DFT results

compound & case & theory & remark & result \\
\hline
a shorted capacitor of wurtzite Al0.67Sc0.33N (0001) between Al-ended RuAl(001) electrodes & 8 cation planes thick, ordered alloy with zigzag chains of the rarer cation, CsCl-type RuAl strained to fit the film, abrupt single-domain model, planes counted from the interface that the polarization points away from & r²SCAN+rVV10 & not checked against measurements; the electrode is strained by up to 5.5% & mean cation Bader charge in cation plane 7 2.22 e; mean cation Bader charge in cation plane 8 1.95 e \\
a shorted capacitor of polar (Pca21) Hf0.5Zr0.5O2 (001) between Ti-ended TiN(111) electrodes & 8 cation planes thick, ordered alloy, rock-salt TiN strained to fit the film, abrupt single-domain model, polarization counted from cubic fluorite, with Ti in place of all the outermost cations at its top interface, polarized toward the top interface, planes counted from the interface that the polarization points away from & r²SCAN+rVV10 & not checked against measurements; the film became distorted at an interface & mean cation Bader charge in cation plane 7 2.62 e; mean cation Bader charge in cation plane 8 1.56 e \\
shorted Hf₀.₅Zr₀.₅O₂ FeCAP (Pca21 phase, (001) orientation) with RuAl(110) on both sides & 8 cation planes thick, ordered alloy, CsCl-type RuAl strained to fit the film, abrupt single-domain model, polarization counted from cubic fluorite, polarized from bottom to top, with one O vacancy in the outermost layer at the bottom interface, one per 79 Å², neutral cell, planes counted from the interface that the polarization points away from & r²SCAN+rVV10 & not checked against measurements & mean cation Bader charge in cation plane 7 2.66 e; mean cation Bader charge in cation plane 8 2.34 e \\
tetragonal P4mm PbTiO₃(001) slab between two Ru-terminated RuAl(001) contacts held at the same potential & monodomain ferroelectric of 17 cation planes with TiO₂ terminations, CsCl-type RuAl epitaxially strained to it, atomically sharp interfaces, planes counted from the interface with negative bound polarization charge & r²SCAN+rVV10 & not checked against measurements; the electrode is strained by up to 8.0% & mean cation Bader charge in cation plane 7 2.30 e; mean cation Bader charge in cation plane 8 1.43 e; mean cation Bader charge in cation plane 9 2.30 e; mean cation Bader charge in cation plane 10 1.43 e; mean cation Bader charge in cation plane 11 2.30 e; mean cation Bader charge in cation plane 12 1.43 e \\
polar orthorhombic HfO₂(001) thin film (space group Pca2_1) with cobalt-terminated CoSi₂(001) top and bottom electrodes shorted together & 8 cation planes thick, fluorite-type CoSi2 strained to fit the film, abrupt single-domain model, polarization counted from cubic fluorite, planes counted from the interface that the polarization points away from & r²SCAN+rVV10 & not checked against measurements; the electrode is strained by up to 5.6% & mean cation Bader charge in cation plane 7 2.66 e; mean cation Bader charge in cation plane 8 2.41 e \\
shorted Hf₀.₅Zr₀.₅O₂ FeCAP (Pca21 phase, (001) orientation) with RhAl(110) on both sides & 8 cation planes thick, ordered alloy, CsCl-type RhAl strained to fit the film, abrupt single-domain model, polarization counted from cubic fluorite, polarized from bottom to top, with one O moved from the film's outermost layer into the electrode at the top interface, one per 79 Å², neutral cell, planes counted from the interface that the polarization points away from & r²SCAN+rVV10 & not checked against measurements; an electrode reconstructed; the defect is spread over several sites & mean cation Bader charge in cation plane 7 2.66 e; mean cation Bader charge in cation plane 8 2.35 e \\
tetragonal P4mm BaTiO₃(001) slab between two Ru-terminated RuAl(001) contacts held at the same potential & 16 cation planes thick, ending in TiO2 below and BaO above, CsCl-type RuAl strained to fit the film, abrupt single-domain model, polarized away from the top interface, planes counted from the interface that the polarization points away from & r²SCAN+rVV10 & not checked against measurements; the electrode is strained by up to 5.9% & mean cation Bader charge in cation plane 7 1.56 e; mean cation Bader charge in cation plane 8 2.29 e; mean cation Bader charge in cation plane 9 1.56 e; mean cation Bader charge in cation plane 10 2.29 e; mean cation Bader charge in cation plane 11 1.56 e; mean cation Bader charge in cation plane 12 2.29 e \\
a shorted capacitor of wurtzite Al0.75Sc0.25N (0001) between B-ended TiB2(0001) electrodes & 8 cation planes thick, ordered alloy with zigzag chains of the rarer cation, AlB2-type TiB2 strained to fit the film, abrupt single-domain model, planes counted from the interface that the polarization points away from & r²SCAN+rVV10 & not checked against measurements; the electrode is strained by up to 6.8% & mean cation Bader charge in cation plane 7 2.26 e; mean cation Bader charge in cation plane 8 2.21 e \\
a shorted capacitor of tetragonal (P4mm) PbTiO3 (001) between Rh-ended RhAl(001) electrodes & 17 cation planes thick, ending in TiO2, CsCl-type RhAl strained to fit the film, abrupt single-domain model, planes counted from the interface that the polarization points away from & r²SCAN+rVV10 & not checked against measurements; the electrode is strained by up to 7.8% & mean cation Bader charge in cation plane 7 2.30 e; mean cation Bader charge in cation plane 8 1.43 e; mean cation Bader charge in cation plane 9 2.30 e; mean cation Bader charge in cation plane 10 1.43 e; mean cation Bader charge in cation plane 11 2.30 e; mean cation Bader charge in cation plane 12 1.43 e \\
(0001)-oriented wurtzite-type AlN between Hf(0001) electrodes at zero bias & 8 cation planes thick, hcp Hf strained to fit the film, single domain, planes counted from the interface that the polarization points away from & r²SCAN+rVV10 & not checked against measurements; an interface reacted & mean cation Bader charge in cation plane 7 2.40 e; mean cation Bader charge in cation plane 8 1.59 e \\
a shorted capacitor of polar (Pca21) Hf0.5Zr0.5O2 (001) between Pt(110) electrodes & 8 cation planes thick, ordered alloy, fcc Pt strained to fit the film, abrupt single-domain model, polarization counted from cubic fluorite, polarized from bottom to top, with one O moved from the film's outermost layer into the electrode at the bottom interface, one per 79 Å², neutral cell, planes counted from the interface that the polarization points away from & r²SCAN+rVV10 & not checked against measurements; the electrode is strained by up to 5.7%; an electrode reconstructed; the defect is spread over several sites & mean cation Bader charge in cation plane 7 2.67 e; mean cation Bader charge in cation plane 8 2.51 e \\
a shorted capacitor of wurtzite Al0.67Sc0.33N (0001) between SrO-ended SrMoO3(001) electrodes & 8 cation planes thick, ordered alloy with zigzag chains of the rarer cation, cubic perovskite SrMoO3 strained to fit the film, abrupt single-domain model, planes counted from the interface that the polarization points away from & r²SCAN+rVV10 & not checked against measurements; an electrode reconstructed & mean cation Bader charge in cation plane 7 2.22 e; mean cation Bader charge in cation plane 8 2.21 e \\
a shorted capacitor of tetragonal (P4mm) PbTiO3 (001) between Pt(001) electrodes & 21 cation planes thick, ending in PbO, fcc Pt strained to fit the film, abrupt single-domain model, planes counted from the interface that the polarization points away from & r²SCAN+rVV10 & not checked against measurements & mean cation Bader charge in cation plane 7 1.43 e; mean cation Bader charge in cation plane 8 2.29 e; mean cation Bader charge in cation plane 9 1.43 e; mean cation Bader charge in cation plane 10 2.29 e; mean cation Bader charge in cation plane 11 1.43 e; mean cation Bader charge in cation plane 12 2.29 e \\
T-phase (P4mm) BaTiO₃ (001) layer between two grounded Cr (001) contacts & 17 cation planes thick, ending in TiO2, bcc Cr strained to fit the film, abrupt single-domain model, planes counted from the interface that the polarization points away from & r²SCAN+rVV10 & not checked against measurements & mean cation Bader charge in cation plane 7 2.30 e; mean cation Bader charge in cation plane 8 1.56 e; mean cation Bader charge in cation plane 9 2.30 e; mean cation Bader charge in cation plane 10 1.56 e; mean cation Bader charge in cation plane 11 2.30 e; mean cation Bader charge in cation plane 12 1.56 e \\
a shorted capacitor of tetragonal (P4mm) BaTiO3 (001) between SrO-ended SrRuO3(001) electrodes & 17 cation planes thick, ending in TiO2, cubic perovskite SrRuO3 strained to fit the film, abrupt single-domain model, with Hf in place of all the outermost cations at its top interface, polarized toward the top interface, planes counted from the interface that the polarization points away from & r²SCAN+rVV10 & not checked against measurements & mean cation Bader charge in cation plane 7 2.30 e; mean cation Bader charge in cation plane 8 1.56 e; mean cation Bader charge in cation plane 9 2.30 e; mean cation Bader charge in cation plane 10 1.56 e; mean cation Bader charge in cation plane 11 2.30 e; mean cation Bader charge in cation plane 12 1.56 e \\
wurtzite-phase Al₀.₇₅Sc₀.₂₅N (0001) layer between two grounded Zr-terminated ZrB₂ (0001) contacts & 8 cation planes thick, ordered alloy with zigzag chains of the rarer cation, AlB2-type ZrB2 strained to fit the film, abrupt single-domain model, planes counted from the interface that the polarization points away from & r²SCAN+rVV10 & not checked against measurements & mean cation Bader charge in cation plane 7 2.26 e; mean cation Bader charge in cation plane 8 1.46 e \\